First-principles data

Within r²SCAN, LiTiO(AsO4) (Pnma, No. 62) is found to have a Li-site Vzz of -0.106 ×10²¹ V/m², a η of the EFG at Li of 0.27, an absolute value of the nuclear quadrupole coupling constant of lithium of 0.103 MHz, a position of the highest-frequency peak in the lithium NQR spectrum of 0.052 MHz, a Ti-site Vzz of -4.39 ×10²¹ V/m² and a η of the EFG at Ti of 0.05.